Calculated properties

Al₈Fe₄La in I4/mmm by GGA-PBE -> net magnetic moment 0.45 μB per atom
CoFeB₂ in I-4m2 by LDA -> net magnetic moment 0.38 μB per atom
AgIrCo₂ in Pmm2 by GGA-PBE -> net magnetic moment 1.01 μB per atom
InGdN₂ in R-3m, (0001)-plane biaxial strain: +3%, cell clamped out of plane by r²SCAN -> net magnetic moment 1.75 μB per atom
SrCaCo4As4 in C2/m by GGA-PBE -> net magnetic moment 0.24 μB per atom
VLiF₃ in R-3, (0001)-plane biaxial strain: +1%, cell clamped out of plane by GGA-PBEsol -> net magnetic moment 0.00 μB per atom
CrTiB in P-62m, in the TiCrP lattice by GGA-PBE -> net magnetic moment 0.40 μB per atom
K2OsBr6 in Fm-3m by LDA -> net magnetic moment 0.20 μB per atom